Compound  System  Theory  Remark  Change in the cell's dipole moment on adsorption (positive if its positive end points outward) [e Å]  Zero-point correction to the adsorption energy [eV]  Harmonic entropy of adsorption (250 °C, 1 bar) [J/(mol K)]
non-crystalline SiO2 with 4.1 surface OH groups per square nanometer  H2 adsorbed on a full inhibitor layer of HCOOH (bound by HCOOH + OH* → CHO2* + H2O; 4.1 per nm²), simulation cell cross-section 1.45 nm²  r²SCAN+rVV10  one patch of a glass that a learned potential made; the slab has a lower form  -0.06  0.05  -71